Calculated properties

| Crystal | Space group | System | Functional | Remark | Result |
|---|---|---|---|---|---|
| matlockite-type BaFI | P4/nmm | -2.25% uniaxial strain along [110] | PET-MAD-S 1.6 (machine-learned potential) | doubtful: it relaxed to a cell whose proportions differ from the given one's by over 8% | E_strained − E_unstrained 1.820 meV atom⁻¹; axial stress under uniaxial loading (tensile positive) -0.880 GPa |
| BaSrTi₂O₆ | Fm-3m | - | rSCAN | doubtful: it includes the strain energy of another functional's geometry | energy relative to the ordered Pmm2 structure 7.750 meV atom⁻¹ |
| VTaSe₄ | Cmmm | - | PET-OMat-S (machine-learned potential) | - | lowest Γ-point phonon frequency excluding acoustic modes (imaginary reported as negative) 18.09 1/cm |
| CuNb | Cmcm | - | PET-MAD-S 1.6 (machine-learned potential) | - | lowest Γ-point phonon frequency excluding acoustic modes (imaginary reported as negative) 111.8 1/cm |
| La₅YO₉ | P3m1 | - | MACE-MPA-0+D3(BJ) (machine-learned potential) | - | volume per atom 16 Å3/atom |
| Al5InN6 | P31m | -3% biaxial strain in the (0001) plane | PBEsol+D3(BJ) | - | volume per atom 11 Å3/atom |
| TiTa3Ru4 | Cmmm | - | r2SCAN+rVV10 | doubtful: it includes the strain energy of another functional's geometry | formation energy per atom -0.5 eV/atom |
| FeTaN₂ | P-6m2 | - | GGA-PBE | - | magnetic moment 0.8 μB/atom |
| Co₂NiPtGe₂Si₂ | I4mm | - | GGA-PBEsol | - | calculated bandgap 0.0 eV |
| Pd₄Se | P-42₁c | (001)-plane biaxial strain: +1%, cell clamped out of plane | LDA (VWN) | - | near-Fermi-level density of states (DOS, window half-width ≈ 0.2 eV) 0.494 states/eV per atom |
| thortveitite (Sc₂Si₂O₇) | - | - | MACE-MPA-0 (machine-learned potential) | - | formation energy per atom -3.3 eV/atom |
| Ga₅NP₂As₂ | R3m | - | PET-MAD-S 1.6 (machine-learned potential) | - | lowest Γ-point phonon frequency excluding acoustic modes (imaginary reported as negative) 52.97 1/cm |
| Pt₂GeSi | Pmc2₁ | -1.6% axial strain in the [100] direction | GGA-PBEsol | - | volume per atom 16 Å3/atom |
| HfTaC2 | R-3m | -1.5% biaxial strain in the (0001) plane | GGA-PBE | - | near-Fermi-level density of states (DOS, window half-width ≈ 0.2 eV) 0.222 states/eV per atom; E_strained − E_unstrained 10.20 meV atom⁻¹; average in-plane stress (σxx + σyy)/2 (tensile > 0) -9.292 GPa |
| NaMnAs | P4/nmm | under +2.25% shear between [110] and [001] | GGA-PBEsol | - | magnetic moment 0.0 μB/atom |
| Ga₂TeSe | P6₃mc | - | r2SCAN+D3(BJ) | - | formation energy per atom -0.5 eV/atom |
| Cd₂OFCl | Cmme | - | SevenNet-l3i5 (machine-learned potential) | - | Voigt–Reuss–Hill shear modulus 6.75 GPa; Hill-averaged Young's modulus 19.09 GPa; VRH Poisson's ratio 0.415; longitudinal sound speed in the polycrystalline material 3.379 km s⁻¹; vt (polycrystal) 1.287 km s⁻¹; Debye temperature derived from elastic moduli 150.5 K |
| Ta₅NbN₆ | Pmm2 | - | WC | - | near-Fermi-level density of states (DOS, window half-width ≈ 0.4 eV) 0.081 states/eV per atom |
| InGaAlAs₃ | Imm2 | - | GGA-PBEsol | - | formation energy per atom -0.3 eV/atom |
| Ti₃MoSi₃Ge | Pm | (001) in-plane biaxial strain of -1.5% | PET-MAD-S 1.6 (machine-learned potential) | - | volume per atom 15 Å3/atom |
| Ti₂CrS₂Se₄ | P3m1 | - | LDA | - | magnetic moment 0.2 μB/atom |
| CuGeSb₂S₅ | P3m1 | (0001) in-plane biaxial strain of -0.5% | rev-vdW-DF2 | - | near-Fermi-level density of states (DOS, window half-width ≈ 0.2 eV) 0.461 states/eV per atom; E_strained − E_unstrained 0.365 meV atom⁻¹; average in-plane stress (σxx + σyy)/2 (tensile > 0) -0.540 GPa |
| TiSnSe₄ | - | atomically thin sheet, biaxial strain ε∥ = +1% | rSCAN | - | WF 6.0 eV |
| In5Bi3 | I4/mcm | -3% uniaxial strain along [110], other dimensions held | optB88-vdW | - | near-Fermi-level density of states (DOS, window half-width ≈ 0.4 eV) 0.456 states/eV per atom |